Q: What does GGA-PBE give for the (001) surface of BiGaO3 (C2/m) (6.9 Å film)?
A: The electron affinity χ is 3.08 eV.

Q: What does HSE06@PBE give for monoclinic ordered Sn0.25Ge0.75Se (Pm, #6)?
A: The calculated largest Eg near the Fermi energy is 1.040 eV and the calculated energy gap between occupied and unoccupied states is 1.040 eV.

Task: estimate the GGA-PBEsol result for IrCoSi2 (P21).
Answer: lowest zone-center optical phonon frequency (negative if imaginary) 114.6 cm-1

Q: What does PBE+D3(BJ) give for a 2D slab of monoclinic SnHfS2Se2 (P2/m, #10) (3 layers)?
A: The work function φ is 6.06 eV.

Q: What does GGA-PBEsol give for a neutral Al vacancy in InAlPSb (P3m1) (36-atom cell)?
A: The average outward displacement of the defect's nearest neighbors is -0.375 Å and the largest atomic shift in the host crystal is 0.410 Å.

Task: estimate the GGA-PBEsol result for rhombohedral GaTlZnO4 (R3m, #160) (remark: without LO-TO splitting).
Answer: highest-frequency Γ mode without LO–TO splitting 598 cm-1

Task: estimate the PW91 result for a neutral Bi vacancy in tetragonal bismuth oxyselenide (Bi2O2Se) (I4/mmm, #139) (25-atom cell) (remark: doubtful: the moment doesn't fit the electron count, so bands are partly filled on this k-mesh).
Answer: net spin magnetic moment per cell 1.329 μ_B and largest local magnetic moment (spin contribution) 0.147 μ_B

Q: What does rev-vdW-DF2 give for a 2D slab of rhombohedral MgGeSi2O6 (R3, #146) (2 layers) (remark: doubtful)?
A: The average electron effective mass is 1.20 m_e.

Q: What does revPBE give for a (110)-oriented film of ordered Cd0.5Zn0.5Te (about 9 Å thick, with Se for the outermost Te)?
A: The calculated minimum direct energy gap is 1.380 eV.

Task: estimate the WC result for a (010) film of Ga2Se3 (about 12 Å thick).
Answer: calculated minimum direct energy gap 1.407 eV

Task: estimate the vdW-DF2 result for a (110) slab of L10 FeNi (P4/mmm, #123) (8.9 Å film).
Answer: work function φ 4.31 eV

Task: estimate the GGA-PBEsol result for Ag replacing Pb in a sheet of PbSb2Te4 (1 in 4).
Answer: substitution energy E_sub 1.08 eV

Q: What does HSE give for a (001) slab of B1 lithium chloride (10.3 Å film)?
A: The ionisation energy is 8.07 eV.

Q: What does LDA give for Ta substituting for Sn in Pb2SnTiO6 (P4mm) (1 in 4)?
A: The calculated largest Eg near the Fermi energy is 2.274 eV and the calculated energy gap between occupied and unoccupied states is 0.000 eV.

Task: estimate the SevenNet-l3i5+D3(BJ) (machine-learned potential) result for monoclinic PbSrBa2F4Cl2I2 (Pm, #6).
Answer: E_f -2.89 eV atom⁻¹

Task: estimate the MACE-MPA-0 (machine-learned potential) result for a (110) slab of tetragonal Ru2NbTi (P4/mmm, #123) (6.5 Å film).
Answer: surface energy σ 2.23 J m⁻²